Formula & Case & Theory & Remark & Result \\
\hline
Ru(0001) (clean surface) & reaction Si(nPr)Cl3 → SiC3H7* + Cl* + Cl* + Cl* (Si(nPr)Cl3 = trichloro(propyl)silane), surface cell area 1.01 nm² & r2SCAN+rVV10 & not checked against measurements & reaction energy from the separated reactants to the adsorbed products, with the surface annealed -4.70 eV \\
Mo(110) (clean surface) & reaction MoO2Cl2 → MoO2Cl* + Cl* at a full inhibitor layer of ethanethiol (bound by EtSH → C2H5S* + ½ H2; 5.9 per nm²), surface cell area 1.54 nm² & optB88-vdW//r2SCAN+rVV10 & not checked against measurements & final-state energy with products adsorbed, relative to reactants at infinite separation -1.98 eV \\